Simulation summary

| crystal | case | method | remark | result |
|---|---|---|---|---|
| adsorbate-free monoclinic ZrO₂(1̄11) | reaction Hf(NEtMe)4 → Hf(NEtMe)3* + NEtMe* (dissociative adsorption), surface cell area 1.33 nm² | r2SCAN+rVV10 | this method missed its lab check on barriers; a lower path may exist; a more strongly bound state lies off this path; crowded by its periodic images | forward reaction barrier from the adsorbed state 0.83 eV; maximum uphill energy along the reaction pathway, from any state to any later one 0.83 eV |
| amorphous SiO₂ surface with 4.1 OH nm⁻² | etch step (*O)3Si(OH) + COF2(g) → (*O)3SiF + COF(OH)(g) (COF2 replacing OH), Si site with initial Si–O bond lengths of 1.59, 1.61, 1.64 and 1.65 Å, cell area 1.45 nm² | HSE06-D3(BJ)//r2SCAN+rVV10 | r2SCAN+rVV10 missed its lab check on barriers; one patch of a glass that a learned potential made; one site of one small amorphous model; the surface is metastable, as it has a lower form | intrinsic barrier from the adsorbed state 1.50 eV; transition-state energy relative to the separated reactants 1.07 eV; transition-state energy relative to the adsorbed products 2.14 eV |
| H/Si(100)-(2×1) at one H per dimer atom | reaction Si-H* + HfI4 → Si-HfI3* + HI, 1.18 nm² surface unit cell | HSE06-D3(BJ)//r2SCAN+rVV10 | r2SCAN+rVV10 missed its lab check on barriers | transition-state energy relative to the adsorbed state 1.49 eV; transition-state energy relative to the separated reactants 0.65 eV |
| Si(001)-2x1:H | reaction SiH4(g) + H* → SiH3* + H2(g) (exchange with a surface group; the two bonds swap partners) at a surface Ge atom next to Si, surface cell area 2.36 nm² | ωB97M-V//r2SCAN+rVV10 with a CCSD(T) cluster correction | not checked against measurements | forward reaction barrier from the adsorbed state 2.74 eV; transition-state energy relative to the separated reactants 2.48 eV; energy barrier of the reverse surface reaction, from adsorbed products 2.81 eV; energetic span of the reaction path, desorption included (largest rise from any state to a later one) 2.74 eV |
| a-Si₃N₄ surface at coverages of 4.3 nm⁻² for NH₂ and 4.3 nm⁻² for NH | etch step (*N)2(*NH)Si(NH2) + HF(g) → (*N)2(*NH)SiF + NH3(g) (HF replacing NH2, with a neighbouring group of the surface as the proton's relay), Si site with initial Si-N bond lengths of 1.71, 1.71, 1.81 and 1.85 Å, cleavage of the 1.71 Å bond, 1.16 nm² surface cell | HSE06-D3(BJ)//r2SCAN+rVV10 | r2SCAN+rVV10 missed its lab check on barriers; its edge-sharing tetrahedra may be unusually reactive; one patch of a glass that a learned potential made; one site of one small amorphous model; other bonds change too; the surface is metastable, as it has a lower form | activation barrier (from an intermediate) 1.40 eV; transition-state energy relative to the separated reactants 0.46 eV; reverse activation energy from an intermediate 1.77 eV |
| bare C54-TiSi2(001) | reaction Ru(acac)2(CO)2 → Ru(acac)2(CO)* + CO* (with further changes of bonds; Ru(acac)2(CO)2 = bis(acetylacetonato)dicarbonylruthenium), 1.57 nm² cell | rev-vdW-DF2//r2SCAN+rVV10 | r2SCAN+rVV10 missed its lab check on barriers; a lower path may exist; a lower, reacted state exists; includes a rearrangement of the surface; the adsorbed molecule has a nearly broken bond; the slab has a lower form | transition-state energy relative to the adsorbed state 2.34 eV |
| Ru(0001) at zero adsorbate coverage | etch step O3(g) → O (on 3 Ru) + O2 (on 3 Ru) (O3 breaking its O-O bond), surface unit cell of 1.01 nm² | r2SCAN+rVV10 | not checked against measurements; no saddle was found | transition-state energy relative to the initial state of the path 0.00 eV |
| disordered RuO2 layer on Ru(0001), with 3.8 OH per nm² (a model of ruthenium's native oxide) | reaction Ru(tmm)(CO)3 → Ru(tmm)(CO)2* + CO (Ru(tmm)(CO)3 = tricarbonyl(trimethylenemethane)ruthenium), 1.57 nm² cell | RPBE//r2SCAN+rVV10 | r2SCAN+rVV10 missed its lab check on barriers; includes a change of the surface's moments; its electronic state is in doubt; one patch of a glass that a learned potential made; other bonds change too; the adsorbed molecule has a nearly broken bond | transition-state energy relative to the adsorbed state 0.25 eV |
| Ge(100)-(2×1), with one H on each dimer atom | reaction Ge-H* + SiH3Cl → Ge-Cl* + SiH4, 1.28 nm² cell | HSE06-D3(BJ)//r2SCAN+rVV10 | r2SCAN+rVV10 missed its lab check on barriers; a lower path may exist | transition-state energy relative to the adsorbed state 1.62 eV; transition-state energy relative to the separated reactants 1.22 eV |
| bare (111) face of copper | reaction C5H7O2* + NH3 → Hacac + NH2* at a full inhibitor layer of acetylacetone (enol) (bound by Hacac → C5H7O2* + ½ H2; 2.7 per nm²), 1.48 nm² surface unit cell | RPBE//r2SCAN+rVV10 | r2SCAN+rVV10 missed its lab check on layers' densities and losses; includes a rearrangement of the surface; other bonds change too | transition-state energy relative to the adsorbed state 0.34 eV |
| a-InGaZnO₄ with a surface OH coverage of 6.9 per nm² | reaction C6H6N* + H* → aniline at a full inhibitor layer of aniline (bound by aniline + OH* → C6H6N* + H2O; 4.3 per nm²), 1.16 nm² surface unit cell | optB88-vdW//r2SCAN+rVV10 | r2SCAN+rVV10 missed its lab check on layers' densities and losses; one patch of a glass that a learned potential made; the slab has a lower form | activation energy Ea 1.52 eV; reaction energy ΔE, products in the adsorbed state 0.56 eV; reaction energy with products at infinite separation 1.62 eV; energy required to desorb the gaseous product 1.06 eV |
| clean Si(001)-2×1, strained by −3.0% in its plane | reaction Sb (adatom) + Si (top layer) → Sb (top layer) + Si (adatom) (an adatom's exchange into the top layer), 2.22 nm² cell | r2SCAN+rVV10 | not checked against measurements | barrier height 1.19 eV; activation energy of the reverse reaction 1.31 eV |
| fluorinated wurtzite ZnO(10-10), with 11.9 F per nm² | ligand transfer F* + AlH(CH3)2 → H* + AlF(CH3)2, which hands H to a top Zn atom (originally bonded to 4 F and 1 O), 1.34 nm² cell | r2SCAN+rVV10 | this method missed its lab check on barriers; a lower path may exist; the surface is metastable, as it has a lower form | intrinsic barrier from the adsorbed state 0.52 eV; transition-state energy relative to the separated reactants -1.59 eV; transition-state energy relative to the adsorbed products 1.13 eV; effective barrier including desorption, defined as the largest rise from any state to a later state 2.02 eV |
| amorphous MoO₃, OH coverage 4.1 nm⁻² (native MoOx model) | reaction Ru(EtCp)2 → C14H17Ru* + H* (by C-H scission; Ru(EtCp)2 = bis(ethylcyclopentadienyl)ruthenium), 1.46 nm² surface unit cell | HSE06-D3(BJ)//r2SCAN+rVV10 | r2SCAN+rVV10 missed its lab check on barriers; a lower path may exist; an electron probably moves on adsorption; its electronic state is in doubt; one patch of a glass that a learned potential made; the adsorbed molecule is an ion | transition-state energy relative to the adsorbed state 1.61 eV |